Simulation summary

Rb2KAs (P63/mmc), +1% biaxial strain in the (0001) plane by WC => calculated bandgap energy 0.00 eV
TiPtO4 (No. 71) by LDA => calculated bandgap energy 0.00 eV
Co3Ga (No. 221), +2% biaxial strain in the (001) plane by r2SCAN => calculated bandgap energy 0.00 eV
CrAl4 (No. 87), spins ferromagnetic by HSE06 => calculated bandgap energy 0.00 eV